[PBEsol] La3Ga2Al2Cl (#8), -0.8% uniaxial strain along [010]: maximum first-shell Cl–neighbour separation r_max = 3.082 Å, strain averaged over the two transverse directions = 0.182 %